Simulation summary

Formula; Symmetry; Theory; Result
TiNiP; Pnma; r²SCAN; root-mean-square Fermi velocity 1.92 10⁵ m/s
Ac₃La₃B₂N₇; No. 8; r2SCAN+rVV10; "root-mean-square Fermi velocity 4.01 10⁵ m/s; lowest plasma frequency of any direction 0.47 eV; resistivity times mean free path 105.9 10⁻¹⁶ Ω m²; resistivity times mean free path, along the best axis 42.5 10⁻¹⁶ Ω m²; resistivity times mean free path, along the worst axis 731.8 10⁻¹⁶ Ω m²; ratio of the highest to the middle plasma frequency 2.8"
Ag₂MnP₂; No. 164; r²SCAN; "root-mean-square Fermi velocity 6.94 10⁵ m/s; excess of the majority spin's squared plasma frequency over the minority's 12.8 eV²"
VMoFe; I4mm; r²SCAN; "root-mean-square Fermi velocity 3.08 10⁵ m/s; excess of the majority spin's squared plasma frequency over the minority's 0.0 eV²"